Computed values

Crystal & Symmetry & System & Method & Remark & Result \\
\hline
monoclinic HfO$_2$ & - & Co interstitial migration, path: the lowest for long-range travel within one plane, charge 0 & DFT (PBEsol) & not checked against measurements & activation energy for migration 2.14 eV \\
diffusion of the Al vacancy along the coincidence interface of RuAl(110) with Ta-terminated WC-type TaN(0001) & - & 6:10 lattice match, 24.7° rotation, strains of 1.6% and -0.5% in TaN & r2SCAN meta-GGA & this method missed its lab check; an idealized interface & migration activation energy E$_a$,m parallel to [001] 3.02 eV; migration activation energy E$_a$,m parallel to [1$\bar{1}$0] 3.02 eV \\
TiAlN2 & I41/amd & Ru migration by the interstitial mechanism, an ordered alloy & RPBE on r2SCAN geometries & not checked against measurements & energy barrier for migration parallel to [100] 1.48 eV; E$_m$ (3D) 1.67 eV; dissolution energy of Ru at the rate-limiting saddle point (reference: bulk ruthenium) 9.94 eV \\
zincblende Si$_{0.5}$Ge$_{0.5}$ & - & He interstitial migration, an ordered alloy, path: the lowest for long-range travel, charge 0 & HSE06 hybrid DFT & not checked against measurements & activation energy for migration 0.70 eV \\
Zr & P6$_3$/mmc & Si diffusion via vacancies, replacing zirconium, with a zirconium-site vacancy as its partner & optB86b-vdW on r2SCAN geometries & not checked against measurements & migration energy in the (001) plane 1.24 eV; upper bound on the migration barrier for three-dimensional diffusion 1.33 eV; highest transition-state energy among the impurity hops, referenced to the ground-state impurity–vacancy complex 1.24 eV; vacancy–solute binding energy, positive for attraction 0.16 eV \\
NiSi & Pnma & Ru migration by the interstitial mechanism, axes b < a < c & optB86b-vdW on r2SCAN geometries & not checked against measurements & energy barrier for migration parallel to [010] 2.83 eV; upper bound on the migration barrier within the (001) plane 3.33 eV; upper bound on the migration barrier for three-dimensional diffusion 3.33 eV; dissolution energy of Ru at the rate-limiting saddle point (reference: bulk ruthenium) 3.47 eV; energy of the true interstitial relative to the lowest-energy configuration, in which it occupies a host site 1.96 eV; migration barrier for purely interstitial diffusion, without occupying a host lattice site 1.76 eV \\
vacant surface lattice site on (210)-oriented fcc Ir & - & extended 180-site supercell, bulk-truncated surface & RPBE & the same calculation in r2SCAN missed its lab check on pure metals' adatoms; this ideal face wouldn't be stable in equilibrium & barrier height for migration along the [001] direction 1.28 eV; migration energy barrier transverse to [001] 1.32 eV \\
hcp Co & - & C interstitial migration, path: the lowest for long-range travel within one plane & RPBE & - & activation energy for migration 1.30 eV \\
diffusion of the Sc self-interstitial along the coincidence interface of Al3Sc(111) with Si-terminated 3C-SiC(111) & - & matched at 4:13 surface cells, rotated by 13.9°, SiC strained by 4.1% and 4.1% & RPBE & the same calculation in r2SCAN missed its lab check; an idealized interface; the defect's lowest form includes an antisite, and might come apart; a path might leave an antisite behind; may depend on the cell's width & migration activation energy E$_a$,m parallel to [10$\bar{1}$] 1.76 eV; migration activation energy E$_a$,m parallel to [$\bar{1}$2$\bar{1}$] 1.76 eV; migration barrier along the easiest direction, referenced to bulk 0.98 eV; migration barrier in the easiest direction minus the bulk's, plus the segregation energy -1.18 eV \\
WSi2 & I4/mmm & Sn migration by the interstitial mechanism & r2SCAN meta-GGA & not checked against measurements; a lower, disordered structure isn't counted & migration energy in the (001) plane 2.48 eV; upper bound on the migration barrier for three-dimensional diffusion 3.75 eV \\
Ti$_2$CN & I4$_1$/amd & Ag interstitial migration, chemically ordered alloy & RPBE on r2SCAN geometries & not checked against measurements & energy barrier for migration parallel to [100] 1.70 eV; E$_m$ (3D) 1.71 eV; dissolution energy of Ag at the rate-limiting saddle point (reference: bulk silver) 11.86 eV; energy of the true interstitial relative to the lowest-energy configuration, in which it occupies a host site 0.84 eV; migration barrier for purely interstitial diffusion, without occupying a host lattice site 0.87 eV \\
single Li vacancy on Al$_3$Li(110) (L12 structure, Al/Li termination) & - & top atoms rearranged into the most stable geometry found in the bulk-terminated surface cell & DFT (PBEsol) & the same calculation in r2SCAN missed its lab check on pure metals' adatoms; this form of the face wouldn't be stable in equilibrium & barrier height for migration along the [001] direction 0.35 eV; diffusion activation energy Q = E$_f$ + E$_m$ along [001], stoichiometric crystal at 300 °C 0.93 eV \\
TiSi$_2$ & Fddd & native Si interstitial, cell axes in order of increasing length a, b, c & RPBE & the same calculation in r2SCAN missed its lab check on diffusion in compounds & E$_m$ (∥ a) 0.05 eV; Q$_a$ (E$_f$ + E$_m$), stoichiometric crystal at 300 °C 2.37 eV; migration energy E$_m$ (∥ b) 0.31 eV; E$_f$ + E$_m$ for diffusion along [010], stoichiometric crystal at 300 °C 2.63 eV; migration energy along the c axis 0.31 eV; E$_a$ of diffusion along [001], formation energy included, stoichiometric material at 300 °C 2.63 eV \\
ZnO & - & C interstitial migration, path: the lowest for long-range travel within one plane, charge +2 & HSE06 hybrid DFT & not checked against measurements & activation energy for migration 1.26 eV \\
Al$_3$Sc & Pm$\bar{3}$m & Ga diffusion via vacancies, replacing aluminum, with an aluminum-site vacancy as its partner & optB86b-vdW on r2SCAN geometries & not checked against measurements; activation energies built on it missed their lab check & E$_m$ (3D) 1.00 eV; highest transition-state energy among the impurity hops, referenced to the ground-state impurity–vacancy complex 0.78 eV \\
WC & P-6m2 & Ag migration by the vacancy mechanism, on C's site, paired with a vacancy of C & RPBE on r2SCAN geometries & not checked against measurements; an upper bound; activation energies built on it missed their lab check & migration energy in the (001) plane 3.41 eV; upper bound on the migration barrier for three-dimensional diffusion 4.71 eV; highest transition-state energy among the impurity hops, referenced to the ground-state impurity–vacancy complex 1.53 eV \\
IrSi & Pnma & complex of one Si atom on an Ir site and one Ir vacancy & RPBE & the same calculation in r2SCAN missed its lab check on diffusion in compounds; the perfect crystal would probably distort at 0 K; a lower path may exist; the crystal distorts easily, so it may depend on the cell & E$_m$ (∥ a) 2.92 eV; migration energy E$_m$ (∥ b) 2.16 eV; diffusion barrier along [010] with the lowest metastable state along the pathway as the energy zero 1.71 eV; migration energy along the c axis 2.78 eV \\
Ti$_5$Si$_3$ & P6$_3$/mcm & Cu diffusion via vacancies, replacing titanium, with a titanium-site vacancy as its partner & optB86b-vdW on r2SCAN geometries & not checked against measurements; activation energies built on it missed their lab check & energy barrier for migration parallel to [001] 2.35 eV; upper bound on the migration barrier for three-dimensional diffusion 2.59 eV; highest transition-state energy among the impurity hops, referenced to the ground-state impurity–vacancy complex 1.28 eV \\
Al$_3$V & I4/mmm & vacant vanadium site, D0_22 structure & RPBE & the same calculation in r2SCAN missed its lab check on diffusion in compounds; uses lower magnetic states in which it wasn't relaxed & migration barrier in the basal plane 3.46 eV; sum of defect formation energy and basal-plane migration barrier, stoichiometric crystal at 300 °C 4.63 eV \\
diffusion of the Si self-interstitial along the coincidence interface of tetragonal MoSi2(110) with β-Si3N4(0001) & - & matched at 3:1 surface cells, rotated by 29.9°, Si3N4 strained by 3.1% and 2.8% & RPBE & the same calculation in r2SCAN missed its lab check; an idealized interface; may depend on the cell's width & migration activation energy E$_a$,m parallel to [$\bar{1}$11] 1.69 eV; in-plane migration barrier perpendicular to [$\bar{1}$11] 1.69 eV; migration barrier along the easiest direction, referenced to bulk 1.31 eV; migration barrier in the easiest direction minus the bulk's, plus the segregation energy -4.39 eV \\
AlN & - & Ni interstitial migration, path: the lowest for long-range travel within one plane, charge +2 & DFT (PBEsol) & not checked against measurements & activation energy for migration 1.63 eV; ΔV$_m$ (> 0 if the migration barrier rises under compression) 5.8 Å^3 \\
diffusion of the Co self-interstitial along the Σ3 (112)[1-10] symmetric tilt grain boundary in fluorite CoSi2 & - & - & RPBE & not checked against measurements; a path might leave an antisite behind & migration activation energy E$_a$,m parallel to [11$\bar{1}$] 2.83 eV \\
the Si vacancy on Si-terminated MnP-type RhSi(011) & - & ideal cut, lowest-energy termination & RPBE & the same calculation in r2SCAN missed its lab check on pure metals' adatoms & barrier height for migration along the [100] direction 2.21 eV; diffusion activation energy Q = E$_f$ + E$_m$ along [100], stoichiometric crystal at 300 °C 3.37 eV; migration energy barrier transverse to [100] 1.50 eV; Q$_⊥$ (E$_f$ + E$_m$) for diffusion perpendicular to [100], stoichiometric crystal at 300 °C 2.66 eV \\
rock-salt TiC & Fm-3m & B migration by the interstitial mechanism, path: the lowest for long-range travel & RPBE & not checked against measurements & activation energy for migration 1.33 eV; ΔV$_m$ (> 0 if the migration barrier rises under compression) 3.7 Å^3; lowest slope of migration energy vs. tensile biaxial strain in the (001) plane among hop orientations -181 meV/%; strain derivative of the migration barrier for biaxial strain in the (001) plane (tensile positive), maximum over orientations -35 meV/%; smallest signed change in migration barrier per unit tensile strain over all orientations, uniaxial stress along [100] -73 meV/%; (∂E$_m$/∂ε)_max over orientations, uniaxial stress along [100], tension positive 45 meV/% \\